Simulation summary

Formula & Space group & Method & Result \\
\hline
LiAcPt2Sn2 & P-3m1 & r2SCAN & colour CIELAB (L*) 74; colour CIELAB (a*) 11; colour CIELAB (b*) 11; colour CIELAB (C*) 15 \\
tetragonal CmTe$_2$ & P4/nmm & r2SCAN+rVV10 & volume 29.7 Å³/atom \\
triclinic C$_5$H$_6$Cl$_2$HgI$_2$N$_2$ & P$\bar{1}$ & r2SCAN+rVV10 & energy above hull 312 meV/atom; cohesive energy 3.92 eV/atom; density 3.48 g/cm³; formation energy with spin-orbit coupling -0.119 eV/atom \\
tetragonal Ba$_2$Pd$_3$Sn$_4$Bi & P$\bar{4}$m2 & r2SCAN & reflectance (450 nm) 46 %; reflectance (550 nm) 52 %; reflectance (633 nm) 55 %; reflectance (650 nm) 56 % \\
monoclinic Ba$_2$GaSb$_2$ & C2/m & r2SCAN+rVV10 & resistivity times mean free path along worst axis 131 ×10⁻¹⁶ Ω m² \\
monoclinic CrSn$_2$F$_6$ & C2/c & r2SCAN+U+rVV10 & site moments (Cr) 3.12 μB \\
tetragonal YPt$_2$Cu & P4/mmm & r2SCAN & mean Bader basin volume (Y) 12.5 Å³; mean Bader basin volume (Pt) 20.7 Å³; mean Bader basin volume (Cu) 12.9 Å³ \\
hexagonal KNpO$_2$(CO$_3$) & P6$_3$/mmc & r2SCAN & sizes of spin moments (with spin-orbit coupling, Np) 1.48 μB \\
Na3GdI2Br4 & C2 & HSE06 & calculated least direct gap 4.30 eV; calculated band gap with spin-orbit coupling 3.95 eV \\
tetragonal Y$_5$AgGa$_4$ & P4/mmm & r2SCAN & field gradient Vzz (Ag) 0.53 ×10²¹ V/m²; field gradient's asymmetry (Ag) 0.00 \\
hexagonal LiFeAlH$_6$ & P6$_3$ & r2SCAN shifted to the HSE06 gap & onset of direct absorption at 1 per μm 3.77 eV; calculated onset above band gap 0.27 eV; onset of direct absorption at 10 per μm 4.44 eV; direct absorption at 589 nm 0.00 per μm; efficiency of an ideal solar cell 0.5 μm thick by direct absorption 0.6 % \\
orthorhombic Y$_3$Ru$_2$Ge$_7$ & Cmmm & r2SCAN & interband ε2 (0.5 eV) 81; interband ε2 (0.75 eV) 47; interband ε2 (1 eV) 38; interband ε2 (1.25 eV) 27; interband ε2 (1.5 eV) 21; interband ε2 (2 eV) 20 \\